Computed values

With r2SCAN, we obtain for Ga_Nb substitutional defect in amorphous NbN (unweighted average over sites) (remark: not checked against measurements; a learned potential made the glass; some hops end in hardly any well; some hops differ from the host atom's; only 2 sites gave a value; sites were chosen for an easy hop of the host's atom) a ΔE_a vs Nb self-diffusion, vacancy hop (barrier difference − binding) of -1.17 eV.